Simulation summary

| formula | space group | case | experiment | method | remark | ΔEf [eV/atom] |
|---|---|---|---|---|---|---|
| TiCo2NiSi2 | Pmn21, #31 | - | - | DFT (PBEsol) | - | -0.68 |
| Sr2NbTiO6 | P4/mmm | - | - | DFT (PBEsol) | - | -3.14 |
| MgZnHgTe3 | Imm2, #44 | - | - | DFT (PBEsol) | - | -0.44 |
| HfSe2 | P63/mmc | - | - | revTPSS | doubtful: it includes the strain energy of another functional's geometry | -1.20 |
| GaB3N2Sb2 | Pmm2 | - | - | rev-vdW-DF2 | - | 0.55 |
| Cu4InGa3O8 | P-3m1 | - | - | DFT (LDA) | - | -1.43 |
| MnFePtNi | Pmmm | - | - | DFT (PBE) | - | -0.12 |
| Sr2Zr2As3Cl3 | Amm2 | - | - | PET-OMAD-S (machine-learned potential) | - | -1.37 |
| GaAlP2 | R3m, #160 | ordered, space group R3m, 25% unlike pairs | - | MACE-MPA-0 (machine-learned potential) | - | -0.53 |
| SnGeSiCO8 | Imm2, #44 | - | - | RPBE | doubtful: it includes the strain energy of another functional's geometry | -1.36 |
| PbSnAs2 | R3m | - | - | rev-vdW-DF2 | - | 0.07 |
| AuAg2Sb3 | Amm2, #38 | - | - | PET-OMat-S (machine-learned potential) | - | 0.15 |
| rhombohedral Bi2Se3 | - | - | formation enthalpy -33.5 kcal/mol, or -0.291 eV/atom (298 K, high-temperature calorimetry) | r2SCAN+rVV10 | - | -0.44 |
| Hg8S5Se3 | P3m1, #156 | - | - | DFT (PBEsol) | doubtful | -0.18 |
| InGaBAs3 | P3m1, #156 | - | - | DFT (PBEsol) | - | 0.09 |
| HfZr2Nb2N5 | Immm, #71 | - | - | PET-OMat-S (machine-learned potential) | - | -1.47 |
| W2Si3C5 | I-4m2 | - | - | DFT (r2SCAN) | - | 0.12 |
| InBPAs | Ima2 | - | - | DFT (LDA) | - | 0.12 |
| CaSrHf2O6 | Amm2, #38 | - | - | DFT (PBE) | doubtful: it includes the strain energy of another functional's geometry | -3.37 |
| Re2AgIn | P4/mmm, #123 | - | - | DFT (PBEsol) | - | 0.86 |
| FeCr2Te4 | Fd-3m | - | - | DFT (PBEsol) | - | -0.01 |
| Sc4RuZnGa2 | R-3m | - | - | MS2 | doubtful: it includes the strain energy of another functional's geometry | -0.60 |
| Ga2B4N3P3 | Cm, #8 | - | - | PBE+D3(BJ) | doubtful: it includes the strain energy of another functional's geometry | -0.25 |
| HfMoPt8 | P-1, #2 | - | - | DFT (r2SCAN) | doubtful: it includes the strain energy of another functional's geometry | -0.53 |